DFT results

Calculations on Fe3Al (space group Fm-3m) (+0.75% uniaxial strain along [110]) with PET-OMat-S (machine-learned potential) yield a volume per atom of 11.8 A^3/atom. Calculations on ordered Y$_{4}$FeIn$_{0.5}$Ga$_{2.5}$ (space group I4/mmm) with DFT-r2SCAN yield a volume per atom of 22.8 A^3/atom. With SevenNet-l3i5 (machine-learned potential), we obtain for Au$_{2}$GeO$_{3}$ (space group Cc) a volume per atom of 16.0 A^3/atom. With DFT-PBEsol, we obtain for CdCuZn2Se4 (space group I-42m) a volume per atom of 23.0 A^3/atom.